| crystal | space group | system | measured | theory | formation enthalpy [eV per atom] |
|---|---|---|---|---|---|
| Cs2ZnHf5N8 | P2/m, no. 10 | - | - | r2SCAN | -1.4 |
| AgUVO6 | P21/c, no. 14 | - | - | r²SCAN+rVV10 | -2.5 |
| Y4InN3 | P63/mmc, no. 194 | - | - | r2SCAN | -1.6 |
| Ni5B2 | C2/c | - | - | r2SCAN | -0.3 |
| Ti2W11Al5 | P2/m, no. 10 | - | - | r2SCAN | 0.0 |
| BaTb2O4 | Cmcm, no. 63 | - | - | r2SCAN | -3.5 |
| GaTi4O3 | P-3m1, no. 164 | - | - | r2SCAN | -1.9 |
| U4Zr5C9 | I4/mmm, no. 139 | - | - | r2SCAN | -0.7 |
| CrNb4Te4 | I4/m, no. 87 | without spin polarization | - | r2SCAN | -0.4 |
| KBa4O4 | I4/m, no. 87 | - | - | r2SCAN | -2.4 |
| Ni5Pt3 | R-3m, no. 166 | - | - | r2SCAN | -0.1 |
| AcRuSi | P4/nmm, no. 129 | - | - | r2SCAN | -0.8 |
| TiFe2Co2Ni | P4/nmm, no. 129 | - | - | r2SCAN | -0.2 |
| SmAlO3 | Pnma | - | formation enthalpy = -1790 kJ/mol (perovskite, 298 K) | HSE06 | -3.4 |
| SbTe2 | P-3m1, no. 164 | - | - | r²SCAN+rVV10 | 0.0 |
| HfTa2VPbB4 | Immm | - | - | r2SCAN | -0.7 |
| Li3Zr12O8N8 | R-3m, no. 166 | - | - | r2SCAN | -2.4 |
| RbTb2AsTe2 | P-3m1, no. 164 | - | - | r²SCAN+rVV10 | -1.7 |
| Li3B13N13 | Pm | - | - | r²SCAN+rVV10 | -1.3 |
| La12PdBi6Se5 | C2/m, no. 12 | - | - | r²SCAN+rVV10 | -1.6 |
| K2VTe3O12 | R-3m, no. 166 | - | - | r²SCAN+rVV10 | -1.6 |
| La5RhTe4 | C2/m, no. 12 | - | - | r²SCAN+rVV10 | -1.6 |
| Na2RuRhGa4 | P4/mmm | - | - | PBEsol | -0.2 |
| MgWN2 | P-6m2, no. 187 | - | - | r2SCAN | -1.0 |